Within r²SCAN, Ti<sub>8</sub>Sb [No. 139] is found to have an average volume of titanium atoms by Bader partitioning of 16.1 Å3 and an average volume of antimony atoms by Bader partitioning of 29.2 Å3. Ir<sub>7</sub>Zn [No. 225] was studied in r²SCAN, where its average volume of iridium atoms by Bader partitioning equals 14.8 Å3 and its average volume of zinc atoms by Bader partitioning equals 9.1 Å3. ZnFeSnF6 [C2] was studied in r²SCAN+U, where its average volume of zinc atoms by Bader partitioning equals 8.6 Å3, its average volume of iron atoms by Bader partitioning equals 9.9 Å3, its average volume of tin atoms by Bader partitioning equals 20.5 Å3 and its average volume of fluorine atoms by Bader partitioning equals 15.1 Å3. C<sub>13</sub>H<sub>7</sub>F<sub>4</sub>N [No. 4] was studied in r²SCAN+rVV10, where its average volume of carbon atoms by Bader partitioning equals 9.6 Å3, its average volume of hydrogen atoms by Bader partitioning equals 6.2 Å3, its average volume of nitrogen atoms by Bader partitioning equals 16.2 Å3 and its average volume of fluorine atoms by Bader partitioning equals 15.8 Å3. Ba<sub>2</sub>SnBiP [No. 11] was studied in r²SCAN+rVV10, where its average volume of barium atoms by Bader partitioning equals 31.3 Å3, its average volume of tin atoms by Bader partitioning equals 33.5 Å3, its average volume of bismuth atoms by Bader partitioning equals 56.4 Å3 and its average volume of phosphorus atoms by Bader partitioning equals 38.1 Å3. ordered Rb<sub>1.5</sub>K<sub>0.5</sub>ThTe<sub>3</sub> [No. 12] was studied in r²SCAN+rVV10, where its average volume of rubidium atoms by Bader partitioning equals 30.7 Å3, its average volume of potassium atoms by Bader partitioning equals 22.0 Å3, its average volume of thorium atoms by Bader partitioning equals 24.8 Å3 and its average volume of tellurium atoms by Bader partitioning equals 54.3 Å3. MnRuIr<sub>3</sub> [No. 12] was studied in r²SCAN, where its average volume of manganese atoms by Bader partitioning equals 9.6 Å3, its average volume of ruthenium atoms by Bader partitioning equals 13.1 Å3 and its average volume of iridium atoms by Bader partitioning equals 15.6 Å3. MnAu<sub>6</sub>Al<sub>2</sub> [No. 12] was studied in r²SCAN, where its average volume of manganese atoms by Bader partitioning equals 10.8 Å3, its average volume of gold atoms by Bader partitioning equals 20.9 Å3 and its average volume of aluminum atoms by Bader partitioning equals 6.5 Å3. CaMn<sub>2</sub>O<sub>6</sub> [No. 12] was studied in r²SCAN+U, where its average volume of calcium atoms by Bader partitioning equals 12.1 Å3, its average volume of manganese atoms by Bader partitioning equals 6.5 Å3 and its average volume of oxygen atoms by Bader partitioning equals 13.5 Å3. Within r²SCAN, SrZn13 [Fm-3c] is found to have an average volume of strontium atoms by Bader partitioning of 19.4 Å3 and an average volume of zinc atoms by Bader partitioning of 15.5 Å3. Within r²SCAN, Pd<sub>3</sub>Pt<sub>3</sub>Ge<sub>2</sub> [No. 47] is found to have an average volume of palladium atoms by Bader partitioning of 14.5 Å3, an average volume of platinum atoms by Bader partitioning of 17.0 Å3 and an average volume of germanium atoms by Bader partitioning of 12.6 Å3. Within r²SCAN+U, Sr<sub>2</sub>VMoO<sub>6</sub> [No. 10] is found to have an average volume of strontium atoms by Bader partitioning of 15.7 Å3, an average volume of vanadium atoms by Bader partitioning of 7.4 Å3, an average volume of molybdenum atoms by Bader partitioning of 9.1 Å3 and an average volume of oxygen atoms by Bader partitioning of 12.4 Å3. Within r²SCAN+rVV10, CsAgMnTe<sub>3</sub> [No. 11] is found to have an average volume of cesium atoms by Bader partitioning of 38.0 Å3, an average volume of silver atoms by Bader partitioning of 21.0 Å3, an average volume of manganese atoms by Bader partitioning of 12.8 Å3 and an average volume of tellurium atoms by Bader partitioning of 39.3 Å3. Ca<sub>3</sub>MgBr<sub>2</sub>Cl<sub>6</sub> [No. 12] was studied in r²SCAN+rVV10, where its average volume of calcium atoms by Bader partitioning equals 13.3 Å3, its average volume of magnesium atoms by Bader partitioning equals 5.7 Å3, its average volume of bromine atoms by Bader partitioning equals 39.5 Å3 and its average volume of chlorine atoms by Bader partitioning equals 33.3 Å3. Within r²SCAN+U, Li<sub>2</sub>MnF<sub>5</sub> [No. 15] is found to have an average volume of lithium atoms by Bader partitioning of 3.0 Å3, an average volume of manganese atoms by Bader partitioning of 7.6 Å3 and an average volume of fluorine atoms by Bader partitioning of 14.1 Å3. TiVAs [Pnma] was studied in r²SCAN, where its average volume of titanium atoms by Bader partitioning equals 11.0 Å3, its average volume of vanadium atoms by Bader partitioning equals 12.2 Å3 and its average volume of arsenic atoms by Bader partitioning equals 20.9 Å3. Within r²SCAN+rVV10, C<sub>6</sub>H<sub>22</sub>Cl<sub>4</sub>N<sub>2</sub>Sn [No. 2] is found to have an average volume of nitrogen atoms by Bader partitioning of 10.8 Å3, an average volume of hydrogen atoms by Bader partitioning of 5.7 Å3, an average volume of tin atoms by Bader partitioning of 14.4 Å3, an average volume of carbon atoms by Bader partitioning of 10.4 Å3 and an average volume of chlorine atoms by Bader partitioning of 32.8 Å3. Cs<sub>2</sub>Ni<sub>2</sub>PdS<sub>4</sub> [No. 69] was studied in r²SCAN+rVV10, where its average volume of cesium atoms by Bader partitioning equals 34.6 Å3, its average volume of nickel atoms by Bader partitioning equals 13.4 Å3, its average volume of palladium atoms by Bader partitioning equals 19.1 Å3 and its average volume of sulfur atoms by Bader partitioning equals 25.7 Å3. Hf<sub>5</sub>TiC<sub>5</sub> [No. 12] was studied in r²SCAN, where its average volume of hafnium atoms by Bader partitioning equals 13.3 Å3, its average volume of titanium atoms by Bader partitioning equals 8.6 Å3 and its average volume of carbon atoms by Bader partitioning equals 14.0 Å3. Li<sub>2</sub>SeO<sub>4</sub>·H<sub>2</sub>O [No. 4] was studied in r²SCAN, where its average volume of lithium atoms by Bader partitioning equals 3.1 Å3, its average volume of hydrogen atoms by Bader partitioning equals 2.1 Å3, its average volume of selenium atoms by Bader partitioning equals 8.2 Å3 and its average volume of oxygen atoms by Bader partitioning equals 18.5 Å3. Sn<sub>5</sub>O(PO<sub>4</sub>)<sub>6</sub> [No. 148] was studied in r²SCAN, where its average volume of tin atoms by Bader partitioning equals 10.8 Å3, its average volume of phosphorus atoms by Bader partitioning equals 2.7 Å3 and its average volume of oxygen atoms by Bader partitioning equals 16.8 Å3. Nb<sub>2</sub>Cr<sub>4</sub>Ga<sub>3</sub>C<sub>3</sub> [No. 15] was studied in r²SCAN, where its average volume of niobium atoms by Bader partitioning equals 13.4 Å3, its average volume of chromium atoms by Bader partitioning equals 9.7 Å3, its average volume of gallium atoms by Bader partitioning equals 16.7 Å3 and its average volume of carbon atoms by Bader partitioning equals 10.1 Å3. SrNi2Pt3 [P6/mmm] was studied in r²SCAN, where its average volume of strontium atoms by Bader partitioning equals 16.8 Å3, its average volume of nickel atoms by Bader partitioning equals 12.0 Å3 and its average volume of platinum atoms by Bader partitioning equals 20.2 Å3. Within r²SCAN, EuGa<sub>4</sub> [No. 139] is found to have an average volume of europium atoms by Bader partitioning of 20.8 Å3 and an average volume of gallium atoms by Bader partitioning of 20.0 Å3. Within r²SCAN+rVV10, Rb<sub>5</sub>YO<sub>4</sub> [No. 59] is found to have an average volume of rubidium atoms by Bader partitioning of 27.4 Å3, an average volume of yttrium atoms by Bader partitioning of 16.2 Å3 and an average volume of oxygen atoms by Bader partitioning of 21.8 Å3. potarite (PdHg) [No. 123] was studied in r²SCAN, where its average volume of palladium atoms by Bader partitioning equals 16.6 Å3 and its average volume of mercury atoms by Bader partitioning equals 18.4 Å3. Within r²SCAN, ordered PbZr<sub>0.6</sub>Ti<sub>0.4</sub>O<sub>3</sub> [No. 35] is found to have an average volume of lead atoms by Bader partitioning of 20.7 Å3, an average volume of zirconium atoms by Bader partitioning of 10.1 Å3, an average volume of titanium atoms by Bader partitioning of 7.2 Å3 and an average volume of oxygen atoms by Bader partitioning of 13.3 Å3. Within r²SCAN, Ba<sub>4</sub>SrBi<sub>3</sub>O<sub>12</sub> [No. 229] is found to have an average volume of barium atoms by Bader partitioning of 24.8 Å3, an average volume of strontium atoms by Bader partitioning of 14.4 Å3, an average volume of bismuth atoms by Bader partitioning of 12.9 Å3 and an average volume of oxygen atoms by Bader partitioning of 15.0 Å3. Sc3ZnN [R-3c] was studied in r²SCAN, where its average volume of scandium atoms by Bader partitioning equals 12.0 Å3, its average volume of zinc atoms by Bader partitioning equals 33.3 Å3 and its average volume of nitrogen atoms by Bader partitioning equals 14.5 Å3. Within r²SCAN, SrZnGe [No. 194] is found to have an average volume of strontium atoms by Bader partitioning of 20.0 Å3, an average volume of zinc atoms by Bader partitioning of 20.9 Å3 and an average volume of germanium atoms by Bader partitioning of 32.4 Å3. Sc<sub>3</sub>Ga<sub>3</sub>Al [No. 12] was studied in r²SCAN, where its average volume of scandium atoms by Bader partitioning equals 12.7 Å3, its average volume of gallium atoms by Bader partitioning equals 27.3 Å3 and its average volume of aluminum atoms by Bader partitioning equals 13.7 Å3. Within r²SCAN, La<sub>5</sub>YIn<sub>3</sub> [No. 193] is found to have an average volume of lanthanum atoms by Bader partitioning of 28.5 Å3, an average volume of yttrium atoms by Bader partitioning of 22.2 Å3 and an average volume of indium atoms by Bader partitioning of 41.9 Å3.